Relaxed structures from a DFT study of the aqueous cleavage of the Si-O bond of Si(OH)3-OTi(OH)3 (a cluster model of a silicate of Ti) by acid hydrolysis with H3O⁺; 3 further explicit waters

They can include metastable forms and fragments. Learned potentials proposed many of the starting structures.

An intermediate (15 H, 11 O, 1 Si and 1 Ti atoms, charge +1, singlet), relaxed in B3LYP-D4 in a continuum of water:
28
pbc="F F F"
O 2.345 0.475 0.603
Ti 0.702 -0.741 0.966
O 1.707 2.166 -1.265
O -1.117 -1.548 1.601
O 0.028 -0.739 -0.616
Si -1.355 -0.209 -1.698
O -2.716 0.26 -2.647
O -0.554 -0.877 -3.008
O -0.949 1.387 -1.229
O 1.036 -0.467 3.105
O -0.201 1.17 1.309
O 1.728 -2.24 1.036
O -2.346 -1.083 -0.637
H 3.182 0.021 0.414
H 0.756 1.927 -1.377
H -1.522 -1.253 2.432
H -2.501 0.578 -3.534
H 0.316 -1.24 -2.791
H -1.567 2.054 -1.565
H -0.541 1.488 0.429
H 0.41 0.049 3.639
H 1.267 -1.249 3.632
H 2.186 1.149 -0.142
H 0.324 1.887 1.699
H 2.123 1.99 -2.123
H 2.326 -2.473 1.764
H -3.291 -1.06 -0.851
H -1.778 -1.423 0.853

An intermediate (15 H, 11 O, 1 Si and 1 Ti atoms, charge +1, singlet), relaxed in B3LYP-D4 in a continuum of water:
28
pbc="F F F"
O 1.802 -1.38 1.016
Ti 0.121 -1.39 -0.316
O 0.979 -2.468 -1.501
O -1.602 -1.416 -0.991
O 0.647 0.267 -0.79
Si 1.029 1.748 -0.144
O -0.542 2.498 -1.155
O 1.845 2.867 -1.052
O 0.156 2.136 1.228
O -0.367 -3.144 0.859
O -2.707 1.056 -1.002
O -0.797 -0.506 1.539
O 2.38 1.131 0.738
H 1.675 -1.693 1.925
H 0.588 -3.256 -1.911
H -2.17 -2.201 -0.94
H -1.391 1.942 -1.137
H 2.805 2.85 -0.918
H -0.633 2.685 1.107
H -0.351 2.694 -2.086
H -1.767 -0.501 1.493
H 0.279 -3.87 0.844
H -0.54 0.436 1.666
H -3.304 1.167 -1.758
H 2.159 -0.439 1.064
H -0.604 -3.009 1.792
H 2.709 1.678 1.466
H -2.398 0.115 -1.039

An intermediate (15 H, 11 O, 1 Si and 1 Ti atoms, charge +1, singlet), relaxed in B3LYP-D4 in a continuum of water:
28
pbc="F F F"
O 0.48 -2.43 0.718
Ti -0.02 -0.935 1.572
O -1.583 -1.176 2.517
O 1.383 -0.291 2.587
O -0.373 0.35 0.38
Si -0.385 1.03 -1.113
O -0.115 2.649 -1.25
O 1.408 0.638 -1.387
O -0.736 0.074 -2.407
O -3.471 0.289 1.044
O 2.864 1.145 0.693
O 1.795 -1.981 -1.668
O -2.22 1.451 -0.879
H 0.959 -2.393 -0.149
H -1.828 -1.998 2.973
H 1.943 -0.857 3.143
H 0.771 2.925 -1.528
H 2.005 0.874 -0.593
H -1.671 0.006 -2.645
H 2.889 2.086 0.926
H -2.878 -0.28 1.589
H -2.718 0.982 -0.111
H 2.729 -2.246 -1.68
H -4.171 -0.3 0.721
H 1.404 -2.377 -2.464
H 1.583 -0.331 -1.577
H -2.446 2.396 -0.857
H 2.402 0.699 1.443

An intermediate (15 H, 11 O, 1 Si and 1 Ti atoms, charge +1, singlet), relaxed in B3LYP-D4 in a continuum of water:
28
pbc="F F F"
O 0.683 -2.349 0.242
Ti 0.062 -0.887 1.224
O -1.748 -0.84 1.667
O 1.272 -0.032 2.314
O 0.002 0.285 -0.142
Si 0.283 1.502 -1.196
O 1.216 2.785 -0.744
O 1.87 0.716 -1.827
O -1.269 2.361 -0.605
O -3.158 0.939 0.274
O 0.115 -2.304 2.98
O 1.862 -1.799 -2.078
O -0.38 1.393 -2.703
H 0.872 -3.197 0.673
H -2.094 -1.223 2.488
H 1.702 0.78 2
H 0.77 3.488 -0.249
H 2.678 0.96 -1.346
H -1.641 3.047 -1.184
H -0.372 -3.139 2.885
H -3.737 1.447 0.863
H -2.062 1.782 -0.246
H 1.406 -2.1 -1.243
H -2.714 0.257 0.852
H 1.296 -2.091 -2.81
H 1.877 -0.317 -1.957
H 0.204 1.086 -3.412
H 1.005 -2.552 3.28

The products' complex (15 H, 11 O, 1 Si and 1 Ti atoms, charge +1, singlet), relaxed in B3LYP-D4 in a continuum of water:
28
pbc="F F F"
O 0.468 -2.715 2.082
Ti -1.424 0.365 0.477
O -0.759 -0.317 2.741
O 0.531 1.268 0.817
O -1.574 0.946 -1.064
Si 1.516 0.525 -2.687
O 0.048 1.018 -3.159
O 2.116 1.39 -1.42
O 1.35 -1.008 -2.102
O -2.003 2.14 1.555
O -0.435 -1.37 -0.057
O -3.051 -0.404 0.918
O 2.586 0.649 -3.906
H 0.078 -3.584 2.269
H -1.528 -0.406 3.324
H 1.031 0.946 1.583
H -0.649 1.03 -2.444
H 2.403 2.306 -1.566
H 2.147 -1.506 -1.863
H -0.044 -1.94 0.657
H -2.554 2.012 2.345
H -1.284 2.741 1.816
H 1.425 -2.827 2.208
H 0.217 -1.312 -0.8
H -0.34 -1.205 2.719
H -3.79 -0.387 0.29
H 2.358 0.319 -4.789
H 1.161 1.326 0.057

The reactants' complex (15 H, 11 O, 1 Si and 1 Ti atoms, charge +1, singlet), relaxed in B3LYP-D4 in a continuum of water:
28
pbc="F F F"
O 2.281 -1.337 -0.982
Ti 0.475 -1.107 -1.113
O 0.243 -1.811 -2.767
O -1.644 -1.168 -0.916
O 0.362 0.685 -0.988
Si 0.368 2.236 -0.518
O -0.114 3.234 -1.714
O -0.597 2.274 0.808
O 1.858 2.738 -0.066
O 0.301 -2.29 0.528
O -2.479 0.304 1.117
O -1.587 -2.024 2.239
O 3.452 0.479 0.87
H 2.753 -2.185 -1.017
H -0.598 -1.705 -3.244
H -2.081 -2.035 -0.889
H -0.929 3.044 -2.204
H -0.734 3.111 1.278
H 2.444 3.145 -0.723
H -1.87 1.079 1.087
H -0.456 -2.202 1.219
H 1.113 -2.538 0.998
H -1.245 -1.947 3.144
H -3.381 0.661 1.134
H 3.094 -0.184 0.244
H -1.969 -1.141 2.019
H 2.978 1.298 0.633
H -2.041 -0.617 -0.178

The reactants' complex (15 H, 11 O, 1 Si and 1 Ti atoms, charge +1, singlet), relaxed in B3LYP-D4 in a continuum of water:
28
pbc="F F F"
O 0.753 -1.553 1.879
Ti -0.391 0.197 1.651
O 0.01 0.957 3.044
O -2.112 1.066 -1.582
O 0.782 0.89 0.353
Si 1.571 1.2 -0.997
O 0.482 1.726 -2.117
O 2.689 2.395 -0.891
O 2.299 -0.208 -1.467
O -1.971 1.42 1.016
O 1.074 -2.469 -0.565
O -1.402 -1.236 -0.14
O -1.985 -0.978 2.55
H 0.982 -2.007 1.014
H 1.572 -1.469 2.392
H -2.798 1.4 -2.18
H -2.121 1.418 0.024
H 3.485 2.242 -0.358
H 2.914 -0.201 -2.216
H -1.813 -1.379 3.418
H -1.245 1.38 -1.932
H -1.961 2.344 1.313
H 1.617 -1.77 -1
H -2.298 -1.691 1.968
H 1.443 -3.324 -0.832
H -1.7 -0.63 -0.848
H 0.789 2.042 -2.98
H -0.667 -1.762 -0.516
